Simulation summary

- gold (Fm-3m, no. 225), Zr solute–vacancy exchange jump into a neighboring Au site, jump vector (0, 0.5, 0.5) in fractional coordinates, jump length 2.92 Å: LAK + a wind-force scattering model (remark: the same calculation in r2SCAN missed its lab check; may depend on the cell's size) electron-wind coefficient K = Z*_wind ρ for current along the jump (negative for a push along the electron flow) -466 μΩ·cm
- molybdenum (Im-3m, no. 229), Nb solute–vacancy exchange jump into a neighboring Mo site, jump vector (0.5, 0.5, 0.5) in fractional coordinates, jump length 2.73 Å: r2SCAN + a wind-force scattering model (remark: this method missed its lab check; its sign is often wrong in transition metals) electron-wind coefficient K = Z*_wind ρ for current along the jump (negative for a push along the electron flow) 76 μΩ·cm
- ruthenium (P63/mmc, no. 194), W solute–vacancy exchange jump into a neighboring Ru site, jump vector (0.33, 0.67, 0.5) in fractional coordinates, jump length 2.64 Å: LAK + a wind-force scattering model (remark: the same calculation in r2SCAN missed its lab check; its sign is often wrong in transition metals) electron-wind coefficient K = Z*_wind ρ for current along the jump (negative for a push along the electron flow) 165 μΩ·cm
- W (Im-3m), jump of one solute Hf atom into a neighboring W vacancy, 2.74 Å jump with fractional vector 0.5, 0.5, 0.5: RPBE + a wind-force scattering model (remark: the same calculation in r2SCAN missed its lab check; its sign is often wrong in transition metals) electron-wind coefficient K = Z*_wind ρ for current along the jump (negative for a push along the electron flow) 53 μΩ·cm
- iridium (Fm-3m, no. 225), Si solute–vacancy exchange jump into a neighboring Ir site, jump vector (0, 0.5, 0.5) in fractional coordinates, jump length 2.72 Å: RPBE + a wind-force scattering model (remark: the same calculation in r2SCAN missed its lab check; its sign is often wrong in transition metals) electron-wind coefficient K = Z*_wind ρ for current along the jump (negative for a push along the electron flow) 53 μΩ·cm
- silver (Fm-3m, no. 225), W solute–vacancy exchange jump into a neighboring Ag site, jump vector (0, 0.5, 0.5) in fractional coordinates, jump length 2.9 Å: r2SCAN + a wind-force scattering model (remark: this method missed its lab check; the functionals differ widely; not relaxed in its magnetic state) electron-wind coefficient K = Z*_wind ρ for current along the jump (negative for a push along the electron flow) -530 μΩ·cm
- copper (Fm-3m, no. 225), Sb solute–vacancy exchange jump into a neighboring Cu site, jump vector (0, 0.5, 0.5) in fractional coordinates, jump length 2.53 Å: PBEsol + a wind-force scattering model (remark: the same calculation in r2SCAN missed its lab check) electron-wind coefficient K = Z*_wind ρ for current along the jump (negative for a push along the electron flow) -315 μΩ·cm